low-cristobalite SiO2 (101) facet terminated by single silanols at 4.9/nm², C atom (bonded to 2 H and 2 C; one of 2 alike) of intact adsorbed Mg(EtCp)2, coverage 0.61 per nm²
functional: PBEsol ΔSCF on r2SCAN+rVV10 geometries
remark: its lab check passed, but had no case like this
EB(C 1s) (adsorbate-free surface E_vac = 0, calibrated to one experimental line): 289.65 eV

monoclinic HfO2(-111) hydroxylated to 2.3 bridged and 2.3 terminal OH groups/nm², C atom (bonded to H, 2 C and Mg, and to Hf of the surface) of intact adsorbed MgCp2, coverage 0.76 per nm²
functional: r2SCAN ΔSCF on r2SCAN+rVV10 geometries
remark: its lab check passed, but had no case like this; partly dissociated, with a bond stretched by over 18%
EB(C 1s) (adsorbate-free surface E_vac = 0, calibrated to one experimental line): 288.47 eV

bare Ru(0001), C atom (bonded to 3 H and N; one of 6 alike) of intact adsorbed SiH(NMe2)3, coverage 0.99 per nm²
functional: PBEsol ΔSCF on r2SCAN+rVV10 geometries
remark: its lab check passed, but had no case like this; at best metastable, as a reacted form is lower
C 1s BE (vs. EF, one-point calibration to experiment): 285.72 eV

Mo(110)-(2×1) with 0.5 ML of O in threefold hollow sites, C atom (in C2H6N; bonded to 3 H and N; C-N 1.47 Å) of reacted Ta(NMe2)5 (split into C8H24N4Ta (on Mo and O) and C2H6N (on Mo)), coverage 0.89 per nm²
functional: r2SCAN ΔSCF on r2SCAN+rVV10 geometries
remark: its lab check passed, but had no case like this; other products may be lower
C 1s BE (vs. EF, one-point calibration to experiment): 285.21 eV